| compound | symmetry | method | remark | ΔH_mix relative to Ba6HfO8 (Fm-3m) and Pb6HfO8 (Fm-3m) [meV/atom] |
|---|---|---|---|---|
| BaPb5HfO8 | Immm | PBEsol | doubtful: the cell and its end members may not have kept one structure | -8.778 |